Simulation summary

* neutral complex [Si(C₂H₄NO₂)(OH)₃] in water, trigonal bipyramidal, singlet, ligand bound by 1 O on N and 1 carbonyl O, protonated at amide N; ligand, in any protonation state: acetohydroxamate: B3LYP-D4/C-PCM with 12 explicit outer waters mean bond length from Si to the ligand's O on N 1.726 Å, mean bond length from Si to the ligand's carbonyl O 1.964 Å, average silicon–hydroxide bond distance 1.671 Å, number of solute–outer water hydrogen bonds with the solute as donor 3, number of H-bonds accepted by the solute from the outer waters 4